Computed values

the reaction (CH3)2NNH2* → CH3N(CH2)NH2* + H* on Rh(111) precovered with 1.9 (EtCp) per nm², 1.57 nm² cell by optB88-vdW//rev-vdW-DF2 (remark: the same calculation in rev-vdW-DF2 missed its lab check on clean surfaces' barriers; any barrier to entering the layer is left out) → energy of the transition state relative to the gas-phase reactant -0.43 eV
HCHO* → HCO* + H* on Ir(111) already carrying 2.9 × 10¹⁴ PF₃/cm², simulation cell of 1.03 nm² in the surface plane by r2SCAN+rVV10//rev-vdW-DF2 (remark: the same calculation in rev-vdW-DF2 missed its lab check on clean surfaces' barriers; any barrier to entering the layer is left out; the saddle is mainly another motion than the bond's breaking) → energy of the transition state relative to the gas-phase reactant -1.15 eV
reaction Ru(C2H5)Cp(CO)2* → Ru(C2H4)Cp(CO)2* + H* on Ru(10-15) precovered with 8.9 O per nm², simulation cell of 1.69 nm² in the surface plane by r2SCAN+rVV10//rev-vdW-DF2 (remark: the same calculation in rev-vdW-DF2 missed its lab check on clean surfaces' barriers; the layer has a lower arrangement that the search missed; the layer rearranges into a higher form than its reference, and a lower one may exist; the search may have missed a lower arrangement of the layer; further bonds break past the saddle) → energy of the transition state relative to the gas-phase reactant -0.72 eV
reaction MoHCp(CO)3* → MoH(CO)3* + (Cp)* on Mo(110) precovered with 11.4 O per nm², simulation cell of 1.75 nm² in the surface plane by r2SCAN+rVV10//rev-vdW-DF2 (remark: the same calculation in rev-vdW-DF2 missed its lab check on clean surfaces' barriers; the layer has a lower arrangement that the search missed; the barrier may be far too high, as the path may not begin at the reactant's lowest pose; the layer rearranges into a higher form than its reference, and a lower one may exist; DFT didn't follow the whole path) → energy of the transition state relative to the gas-phase reactant 1.02 eV